Computed values

| compound | symmetry | system | functional | remark | result |
|---|---|---|---|---|---|
| BaIrRhSn2 | P4/nmm, No. 129 | - | SevenNet-l3i5 (machine-learned potential) | - | bulk modulus K 87 GPa |
| VPt3 | Pm-3m | +1% biaxial strain in the (001) plane | DFT-PBEsol | doubtful | mean Fermi velocity ⟨v_F⟩ 2.466 10⁵ m/s |